Simulation summary

TiSi₂ [Fddd], La solute, rich limits set by the pure elements or spontaneous vacancies, ignoring other compounds / PBEsol on r²SCAN geometries (remark: the same calculation in r2SCAN missed its lab check; may not be converged with the cell's size; this route is in doubt) / equilibrium activation energy for diffusion by the Si vacancy mechanism, relative to its most stable site (Ti-rich limit) 2.16 eV / Si-rich equilibrium activation enthalpy of diffusion via V_Si, with its most stable site as the zero of energy 3.82 eV